Simulation summary

Compound  Space group  System  Theory  Remark  Result
Fe5Co2Sn  I4/mmm  -  PBEsol+SOC  -  density of states within about 0.2 eV of the Fermi level 0.893 states/eV per atom; largest spin moment on one atom 2.559 μB; largest orbital moment on one atom, in size 0.070 μB
TiNiSi4  F222  on the lattice of TiNiGe4  r²SCAN+rVV10  -  density of states within about 0.2 eV of the Fermi level 0.514 states/eV per atom
Cu5Sn4  I4/mmm  -  DFT (PBEsol)  -  density of states within about 0.2 eV of the Fermi level 0.383 states/eV per atom
Zr2CuAsP  P3m1  -  WC  -  density of states within about 0.2 eV of the Fermi level 0.471 states/eV per atom
ψ-Au3In2  -  -  DFT-LDA  -  density of states within about 0.2 eV of the Fermi level 0.264 states/eV per atom
GdPdSn2  P4/nmm  -  LDA (VWN)  -  density of states within about 0.2 eV of the Fermi level 0.625 states/eV per atom; spin polarisation near the Fermi level -17.66 %; largest spin moment on one atom 6.954 μB
PdNiSn  P-62m  -  DFT (PBEsol)  doubtful  density of states within about 0.2 eV of the Fermi level 0.371 states/eV per atom
CaCuSb2  P4/nmm  -  DFT-LDA  -  density of states within about 0.2 eV of the Fermi level 0.447 states/eV per atom
LaZn3Al  I4mm  +1.6% uniaxial strain along [110], other dimensions held  HSE06 hybrid DFT  -  density of states within about 0.2 eV of the Fermi level 0.321 states/eV per atom
B2 RuGa  -  +1.5% biaxial strain in the (001) plane, other dimensions held  SCAN  -  density of states within about 0.2 eV of the Fermi level 0.846 states/eV per atom; mean Fermi velocity 5.091 10⁵ m/s; energy relative to the unstrained cell 10.55 meV/atom; mean in-plane stress, positive in tension 7.714 GPa
Ru3Ni2Co2  C2/m  -  DFT (PBEsol)  -  density of states within about 0.2 eV of the Fermi level 1.411 states/eV per atom; spin polarisation near the Fermi level -13.03 %; largest spin moment on one atom 1.215 μB
MgCo2  Fd-3m  spins parallel  DFT-LDA  -  density of states within about 0.2 eV of the Fermi level 1.275 states/eV per atom; spin polarisation near the Fermi level -63.87 %; largest spin moment on one atom 1.445 μB
Mg3Pd4Ga2  P-3m1  -1.2% biaxial strain in the (0001) plane  r2SCAN meta-GGA  -  density of states within about 0.2 eV of the Fermi level 0.341 states/eV per atom; mean in-plane stress, positive in tension -3.010 GPa
PdAg4Zn4  I4/mmm  -  HSE06 hybrid DFT  -  density of states within about 0.2 eV of the Fermi level 0.268 states/eV per atom
WTi2S2Te4  P3m1  -  r2SCAN meta-GGA  -  density of states within about 0.2 eV of the Fermi level 0.441 states/eV per atom
LuAuSi  P-6m2  -  r2SCAN meta-GGA  -  density of states within about 0.2 eV of the Fermi level 0.215 states/eV per atom
YCuGa  C2/m  -  r²SCAN+rVV10  -  density of states within about 0.2 eV of the Fermi level 0.457 states/eV per atom
FeBr4  I-42m  -  SOGGA11  -  density of states within about 0.2 eV of the Fermi level 0.985 states/eV per atom; spin polarisation near the Fermi level 99.97 %; largest spin moment on one atom 3.164 μB
Ru3CoNiAl5  P4mm  at 8 GPa  HSEsol  -  density of states within about 0.2 eV of the Fermi level 0.309 states/eV per atom
Ti3FePdNi3  P4mm  on the lattice of Mn3FePdNi3  r2SCAN meta-GGA  -  density of states within about 0.2 eV of the Fermi level 0.962 states/eV per atom; spin polarisation near the Fermi level -7.48 %; largest spin moment on one atom 3.243 μB
Cr3FeAl4  P4/mmm  -  PBEsol+SOC  not the ground state  density of states within about 0.2 eV of the Fermi level 0.735 states/eV per atom; largest spin moment on one atom 2.571 μB; largest orbital moment on one atom, in size 0.033 μB
InTe2  P-3m1  -1% biaxial strain in the (10-10) plane  DFT (PBEsol)  -  density of states within about 0.2 eV of the Fermi level 0.530 states/eV per atom; mean Fermi velocity 8.208 10⁵ m/s; energy relative to the unstrained cell 1.275 meV/atom; mean in-plane stress, positive in tension -0.698 GPa
1T-palladium diselenide  -  -1.2% uniaxial strain along [0001]  WC  -  density of states within about 0.2 eV of the Fermi level 0.412 states/eV per atom; mean Fermi velocity 5.208 10⁵ m/s
WCo2Ni  P4/mmm  +1.2% uniaxial strain along [001]  BLYP  doubtful: the average over energy may be far from the value at the Fermi level itself, and can even change the other way  density of states within about 0.2 eV of the Fermi level 0.535 states/eV per atom
Fe2In  P-3m1  -  rMGGAC  -  density of states within about 0.2 eV of the Fermi level 0.362 states/eV per atom; mean Fermi velocity 6.307 10⁵ m/s; spin polarisation near the Fermi level -14.05 %; largest spin moment on one atom 2.778 μB
NiAl4  I4/m  +2.4% biaxial strain in the (001) plane, other dimensions held  DFT (PBEsol)  -  density of states within about 0.2 eV of the Fermi level 0.434 states/eV per atom; energy relative to the unstrained cell 12.17 meV/atom; mean in-plane stress, positive in tension 5.315 GPa
TiMoSe4  Cm  -  optB88-vdW  -  density of states within about 0.2 eV of the Fermi level 0.605 states/eV per atom
W2Ta3Ni  Cm  on the lattice of W2Mo3Ni  HISS  -  density of states within about 0.2 eV of the Fermi level 0.558 states/eV per atom
Ni3CuO  Pm-3m  -  WC  -  density of states within about 0.2 eV of the Fermi level 0.900 states/eV per atom; shear modulus (Hill average) 61.50 GPa; Young's modulus (Hill average) 168.2 GPa; elastic constant C11 356.5 GPa; elastic constant C12 140.1 GPa; elastic constant C44 41.35 GPa
NbSnS2Se2  C2/m  +1.5% shear strain between [010] and [001]  rVV10  -  density of states within about 0.2 eV of the Fermi level 0.412 states/eV per atom; energy relative to the unstrained cell 0.580 meV/atom; shear stress 0.520 GPa
Mg3TiRh4  P4/mmm  +3.6% uniaxial strain along [001], other dimensions held  LAK  -  density of states within about 0.2 eV of the Fermi level 0.356 states/eV per atom
Ru8Sn  I4/mmm  -  r2SCAN meta-GGA  -  density of states within about 0.2 eV of the Fermi level 0.801 states/eV per atom